First-principles data

(111)-oriented cubic BaCl₂ surface, slab thickness = 8.5 Å
functional: PBE0@PBE
calculated electronic band gap: 7.31 eV